First-principles data

Task: estimate the GGA-PBEsol result for the band of the Si-O stretch of O bonded to Mo and Si (mixed with the Mo-O stretch of O bonded to Mo and Si; rock of CH3 bonded to C; one mode per cell) at the reacting site after the step O-MoCl4* + AlEt3 → O-MoEtCl3* + AlEt2Cl (earlier: MoCl5 binds at O-H and loses Cl as HCl) on hydroxylated (101) face of α-cristobalite SiO2 with 4.9 OH nm⁻² present as single silanols (1.6 nm² cell) (remark: another conformer than in r2SCAN+rVV10; the product may have lower forms).
Answer: mean length of the stretching bonds 1.673 Å